Simulation summary

- Ba2NiGe (space group R3m), lattice fixed to that of Ba2PdGe: r2SCAN meta-GGA (remark: doubtful) resistivity from phonons at 300 K (in the basal plane) 71.20 μΩ cm, resistivity from phonons at 300 K (along c) 413.1 μΩ cm, electron-phonon coupling constant λ 0.283, electrons' mean free path at 300 K 5.316 nm
- Pt2AuCu (space group P4/mmm): r2SCAN meta-GGA resistivity from phonons at 300 K (in the basal plane) 5.371 μΩ cm, resistivity from phonons at 300 K (along c) 6.262 μΩ cm, electron-phonon coupling constant λ 0.252, electrons' mean free path at 300 K 16.94 nm
- bcc elemental sodium, biaxially strained by -2.25% in the (111) plane: GGA-PBEsol resistivity from phonons at 300 K (in the basal plane) 3.206 μΩ cm, resistivity from phonons at 300 K (along c) 3.492 μΩ cm, electron-phonon coupling constant λ 0.183, electrons' mean free path at 300 K 41.52 nm [experimental value: unstrained Na (Im-3m): resistivity = 4.35 μΩ cm (273 K, printed as conductivity), resistivity = 4.2 μΩ cm (DC), electron–phonon coupling constant = 0.16 (empirical, from tunnelling, Tc and specific heat)]
- TiZn3 (space group P63/mmc): GGA-PBEsol resistivity from phonons at 300 K (in the basal plane) 31.76 μΩ cm, resistivity from phonons at 300 K (along c) 33.59 μΩ cm, electron-phonon coupling constant λ 0.415, electrons' mean free path at 300 K 5.932 nm
- Y3SbTe2 (space group P-3m1): r2SCAN meta-GGA resistivity from phonons at 300 K (in the basal plane) 36.30 μΩ cm, resistivity from phonons at 300 K (along c) 33.72 μΩ cm, electron-phonon coupling constant λ 0.531, electrons' mean free path at 300 K 4.702 nm
- Nb2W2VC5 (space group P3m1): r2SCAN meta-GGA resistivity from phonons at 300 K (in the basal plane) 58.19 μΩ cm, resistivity from phonons at 300 K (along c) 239.9 μΩ cm, electron-phonon coupling constant λ 1.332, electrons' mean free path at 300 K 2.066 nm
- Y3NiGa3Si2 (space group P-62m): r2SCAN meta-GGA resistivity from phonons at 300 K (in the basal plane) 43.20 μΩ cm, resistivity from phonons at 300 K (along c) 49.48 μΩ cm, electron-phonon coupling constant λ 0.513, electrons' mean free path at 300 K 5.239 nm
- Mg3Sc3Au2 (space group P-62m), lattice fixed to that of Mg3Sc3Rh2: r2SCAN meta-GGA resistivity from phonons at 300 K (in the basal plane) 58.31 μΩ cm, resistivity from phonons at 300 K (along c) 26.27 μΩ cm, electron-phonon coupling constant λ 0.543, electrons' mean free path at 300 K 4.557 nm